Computed values

## lautite (CuAsS) (Pnma), (001) surface, 10.7 Å film
DFT-PBEsol results
density of states within about 0.2 eV of the Fermi level: 0.430 states/eV per atom

## rhombohedral ordered W₀.₂₅Mo₀.₇₅(0001) (R-3m, no. 166), 5.5 Å film
DFT-PBEsol results
work function: 4.14 eV